Computed values

Calculations on Y2Fe2Ga (P2/m, No. 10) with HSE06 hybrid DFT yield a density of states within about 0.4 eV of the Fermi level of 0.502 states/eV per atom.

Calculations on Pb4CdTe2S3 (Immm, No. 71) with SCAN (remark: doubtful: it includes the strain energy of another functional's geometry) yield a formation energy of -0.46 eV/atom.

With HISS, we obtain for substitutional N on the O site (NO) (next to 1 Ti and 2 W) in HfWTi2O8 (P-4m2, No. 115) (6.25% N doping) (remark: doubtful: the cell isn't fully relaxed) a density of states within about 0.4 eV of the Fermi level of 0.054 states/eV per atom.

With DFT-LDA, we obtain for ScHfTaO6 (P42nm, No. 102) (remark: doubtful) a mean electron effective mass of 1.36 m_e.

With HSE06 hybrid DFT, we obtain for substitutional Al on the Ga site (AlGa) in Ca2AuGa (Fm-3m, No. 225) (sublattice concentration 1/8) a density of states within about 0.4 eV of the Fermi level of 0.484 states/eV per atom.

With r2SCAN meta-GGA, we obtain for substitutional Nb on the Ge site (NbGe) in kesterite-type Cu2ZnGeTe4 (sublattice concentration 1/4) a lattice constant a of 6.031 Å, a lattice constant c of 12.05 Å, a mean distance from the doped site to its 4 nearest neighbours of 2.688 Å and a change in volume per atom of 0.736 %.

With DFT (PBEsol), we obtain for the (11-20) Ge2Te3 surface (R-3m, No. 166) (6.1 Å thick layer) a density of states within about 0.2 eV of the Fermi level of 0.421 states/eV per atom.

With r2SCAN meta-GGA, we obtain for substitutional Sb on the Se site (SbSe) (next to 2 Cd and 2 Zn) in CdZn3Se4 (Amm2, No. 38) (sublattice concentration 1/16) a lattice constant a of 4.037 Å, a lattice constant b of 8.277 Å, a lattice constant c of 11.73 Å, a mean distance from the doped site to its 4 nearest neighbours of 2.650 Å and a change in volume per atom of 1.217 %.